formula	space group	system	theory	calculated energy band gap [eV]
CH3Cl3Sn	Pnma	+1.2% shear strain between [001] and [010]	r²SCANh	5.03
trigonal Sn₃SSe₃Te₂	No. 156	-	r²SCAN+D3(BJ)	0.00
tetragonal SnGeSi₆	No. 82	biaxially strained by +1.2% in the (100) plane	HSE06	0.94
monoclinic Ti₂Al₂O₇	No. 15	[001] axis strained uniaxially by +1.5%	r2SCAN	4.12
ULa2O6	P-3m1	-	DD-RSH-CAM	4.24
orthorhombic PdLa	No. 62	with the lattice vectors of PuPd	rVV10	0.00
tetragonal Na₂CsAsSe₄	No. 121	-	LDA	1.05
orthorhombic Bi₂CaSr₂	No. 36	-	B3LYP	1.29